DFT results

bare ZrN(100), ordered monolayer of the amine C18H39N (R-NH2 → RNH2*, R = octadecyl), 3.82 molecules per nm², 2 per cell; rev-vdW-DF2 (remark: this kind of calculation missed its lab check); adlayer thickness from the outermost atom of the uncoated surface to that of the adsorbates, disregarding hydrogen: 17.3 Å
monoclinic P21/c Hf₀.₅Zr₀.₅O₂ co-doped with Ba (6.25%) and W (6.25%) on the cation sublattice, stress-free, Hf₁₄Zr₁₄Ba₂W₂O₆₄ SQS supercell, one configuration; r2SCAN+rVV10 (remark: not checked against measurements); Hill bulk modulus, BH: 181 GPa; arithmetic mean of the Voigt and Reuss shear moduli: 64 GPa
loss of one H atom from adsorbed Si₃H₈ to the surface, forming SiH₃SiHSiH₃* and H*, on Si-terminated Mo₅Si₃(110); harmonic transition-state theory on RPBE//rev-vdW-DF2 (remark: it probably has a faster way to split; a reactant or product has no intact minimum); log10 of the reverse rate coefficient in s⁻¹ per surface site at 300 °C, for unit coverages of the reacting species: -0.3
A-lanthanum(III) oxide, point defect C_O, net spin moment: 0 μB for charge +4, 1 μB for charge +3, metastable defect configuration for charge +4; HSE06 (remark: one charge is never the lowest (negative U); such values missed their lab check); relaxation energy in charge state +4, from the equilibrium geometry of charge state +3: 1.32 eV; electron–phonon coupling strength (Huang–Rhys factor) in charge state +4, from the geometry of charge state +3: 41; effective phonon energy ħΩ in charge state +4, along the +4/+3 configuration coordinate: 28 meV; relaxation energy in charge state +3, from the equilibrium geometry of charge state +4: 1.27 eV; electron–phonon coupling strength (Huang–Rhys factor) in charge state +3, from the geometry of charge state +4: 42; effective phonon energy ħΩ in charge state +3, along the +4/+3 configuration coordinate: 26 meV
Fe_2 cluster on an h-BN monolayer, lowest-energy structure found, unreacted with the surface; PBEsol (remark: the same calculation in r2SCAN+rVV10 missed its lab check); cluster binding energy per atom vs. separated adatoms on the surface (positive = bound): 1.32 eV; energy to remove one atom from the cluster as an isolated adatom: 2.63 eV; energy per atom relative to the bulk metal: 3.77 eV; binding energy per atom relative to free atoms (positive = bound): 1.88 eV
a-In–Ga–Zn–O with cation ratio In:Ga:Zn = 2:3:1, Ga atom (bonded to 5 O at 1.82 to 2.23 Å), pristine structure from quench run 6; r2SCAN with semicore states (remark: such values missed their lab check; a learned potential made the glass); C_Q(⁷¹Ga): 18.1 MHz
single bismuth adatom at an A-type step, with its square microfacet, on Zn(0001); transition-state theory on PBEsol with r2SCAN+rVV10's prefactor (remark: the same calculation in r2SCAN+rVV10 missed its lab check on barriers); ledge-diffusion hop rate per path along the step bottom at 25 °C: 70000 s⁻¹; ledge-diffusion hop rate per path along the step bottom at 100 °C: 2.2e+06 s⁻¹; ledge-diffusion hop rate per path along the step bottom at 250 °C: 1.1e+08 s⁻¹; ledge-diffusion hop rate per path along the step bottom at 400 °C: 9.7e+08 s⁻¹
amorphous Ga-Zn oxide (Ga:Zn = 5:1), Ga atom (bonded to 5 O; 3.99 Å from the defect) at an O vacancy (charge 0; the missing O was bonded to 3 Ga; nearest metals Ga at 1.6 Å, Ga at 1.7 Å, Ga at 2.1 Å, Zn at 2.8 Å and Ga at 3.0 Å); r2SCAN (remark: not checked against measurements; a learned potential made the glass; with the core hole its sign may differ); initial-state ΔBE(Ga 1s) vs. the Ga mean in the defect-free film: -0.37 eV; initial-state ΔBE(Ga 1s) vs. the same atom without the defect: -0.02 eV
amorphous In-Zn oxide (In:Zn = 1:1), O atom (bonded to 2 In and 2 Zn; to 1 In and 2 Zn without the defect; 3.11 Å from the defect) at an O vacancy (charge 0; the missing O was bonded to 2 In and 2 Zn; nearest metals In at 1.4 Å, Zn at 1.7 Å, In at 2.6 Å, Zn at 2.7 Å and Zn at 3.0 Å); HSE06 on r2SCAN geometries (remark: such values missed their lab check; a learned potential made the glass; it may ionize in a larger cell); ¹⁷O quadrupole coupling constant (C_Q): 1.72 MHz
monoclinic hafnium dioxide in P2₁/c, (Mg_Hf–Liᵢ) defect complex, charge 0, spin 1/2, about C1 symmetry, nucleus: O with 1 Li at 2.18 Å, 2 Hf at 2.18 to 2.25 Å and 1 Mg at 2.26 Å, with the most spin; HSE06 (remark: this charge is never the stable one); oxygen-17 hyperfine interaction tensor eigenvalue closest to zero: 80.0 MHz; intermediate-magnitude principal value of the ¹⁷O hyperfine tensor: 80.3 MHz; principal component of A(¹⁷O) with the largest absolute value: -290 MHz; core-polarization contribution to the ¹⁷O isotropic hyperfine coupling constant: 105 MHz
hydroxylated (101) face of α-cristobalite SiO₂ with 4.9 OH nm⁻² present as single silanols, band of the O-H stretch of hydrogen-bonded OH bonded to Si (one mode per cell) at the reacting site after the step Hf-O-H* + SiMe3(NMe2) → Hf-O-SiMe3* + HNMe2 (earlier: HfCl4 binds at O-H and loses Cl as HCl, then H2O replaces the grafted group's Cl with OH, releasing HCl (three times)), slab model with a cell area of 1.6 nm²; r2SCAN+rVV10 (remark: such values missed their lab check in r2SCAN+rVV10; the product may have lower forms); harmonic frequency ω: 3429 cm-1; harmonic wavenumber ν̃ of the deuterated analogue (D instead of H): 2503 cm-1
surface reaction NH₃(ads) + F(ads) → NH₂(ads) + HF(ads) on Ru(0001) bearing 11.8 preadsorbed F per nm², periodic surface cell of 1.02 square nanometres; harmonic transition-state theory on optB88-vdW//rev-vdW-DF2 (remark: the same calculation in rev-vdW-DF2 missed its lab check on clean surfaces' barriers; an adsorbed state may be short-lived); log10 of the reverse rate coefficient in s⁻¹ per surface site at 300 °C, for unit coverages of the reacting species: 5.2
IGZO in R3m, point defect Sb_Zn, ordered model, q = +2, 1 unpaired electron(s), no phonon–free-carrier scattering, direction-averaged; r2SCAN + T-matrix and Boltzmann transport (remark: this method missed its lab check on dopants that give free carriers; the defect's scattering is probably a little low; leaves out scattering by the defect's spin or reorientation; the real, disordered material conducts heat much less well); number density of defects degrading the 300 K lattice thermal conductivity by 10%: 4.6e+18 per cm³; number density of defects degrading the 300 K lattice thermal conductivity by 50%: 1.1e+20 per cm³
two-dimensional WSe₂ monolayer, one impact of a neutral 25 eV Kr atom, incident along the normal, aimed at a point 0.1 Å from the highest W atom, on a line that passes 1.84 Å from Se at the top and 1.87 Å from Se at the top, slab at 0 K; r2SCAN molecular dynamics (remark: not checked against measurements; one trajectory, not a mean); reflected Kr kinetic energy: 4.02 eV; final-to-initial energy ratio of scattered Kr: 16.1 %; exit angle of the scattered Kr from the surface normal: 2 degrees; lab-frame scattering angle of reflected Kr w.r.t. its incident direction: 178 degrees
aluminium in Fm-3m, Cu randomly substituted for Al, concentration of 25.0 per 100 host sites; PBEsol; typical Cu–Cu NN distance: 2.73 Å; typical nearest-neighbor distance from Cu to Al: 2.61 Å; typical Al–Al NN distance: 2.70 Å
amorphous Ta₂O₅ with an areal OH density of 4.7 groups/nm², reaction O-H* + O-Ti(OiPr)3* → (O)2Ti(OiPr)2* + iPrOH (later ligand exchange; following O-H* + Ti(OiPr)4 → O-Ti(OiPr)3* + iPrOH; the grafted Ti is bonded to two O and one OH of the surface), 1.27 nm² simulation cell; RPBE//r2SCAN+rVV10 (remark: not checked against measurements; one patch of a glass that a learned potential made; the initial surface has a lower form); ΔE to the non-interacting products (reaction energy): 0.51 eV; energy of reaction to the separated products, best of the sites examined: -0.56 eV; reaction energy to the adsorbed products, before desorption: -0.03 eV